Calculated properties

formula	symmetry	case	theory	height of P's acceptor level above the valence-band top [eV]	defect's deepest level, from the nearer band edge [eV]
MgBeTe2	I-42d, tetragonal	P substituting for Te (P_{Te})	r²SCAN, against HSE06's band edges	0.63	0.63